DFT results

When one impact of a neutral 50 eV Ar atom on bare amorphous Al2O3 (incidence along the surface normal, lateral distance 0.83 Å to the O atom 1.5 Å below the top and 1.21 Å to the Al atom 1.9 Å below the top, slab temperature 0 K) is calculated with PBEsol on r²SCAN geometries (remark: not checked against measurements; one trajectory, not a mean; a learned potential made the glass), the lasting energy change (of the relaxed slab holding the Ar and whatever left it, at rest, over the untouched slab and the free projectile) is 3.59 eV.

We ran r²SCAN+rVV10 on r²SCAN geometries on one impact of a neutral 25 eV Ar atom on hydroxylated monoclinic HfO2(-111), with 2.3 terminal OH and 2.3 bridging OH per nm², after adding 3.1 HF per nm² (at normal incidence onto a 0 K slab, aimed 0.1 Å from the highest Hf, flight line 0.69 Å from F (height 0.3 Å above the top) and 0.10 Å from Hf (depth 1.6 Å below the top)) (remark: not checked against measurements; one trajectory, not a mean) and found that its lasting energy change (of the relaxed slab and whatever left it, at rest, over the untouched slab and the free projectile) is 3.62 eV.

We ran r²SCAN+rVV10 on r²SCAN geometries on one impact of a neutral 25 eV Ar atom on clean Al(100) surface (normal incidence, aimed 0.1 Å from the topmost Al atom, impact parameters 0.10 Å to top-layer Al and 1.90 Å to Al lying 2.1 Å below the top, slab temperature 0 K) (remark: not checked against measurements; one trajectory, not a mean) and found that its lasting energy change (of the relaxed slab and whatever left it, at rest, over the untouched slab and the free projectile) is 1.06 eV.

We ran PBEsol on r²SCAN geometries on one impact of a neutral 25 eV He atom on F- and NH-containing amorphous Si3N4 after atomic rearrangement (at normal incidence onto a 0 K slab, aimed 0.1 Å from the highest Si, flight line 0.69 Å from F (height 0.6 Å above the top) and 0.10 Å from Si (depth 0.8 Å below the top)) (remark: not checked against measurements; one trajectory, not a mean; a learned potential made the glass) and found that its lasting energy change (of the relaxed slab and whatever left it, at rest, over the untouched slab and the free projectile) is 2.41 eV.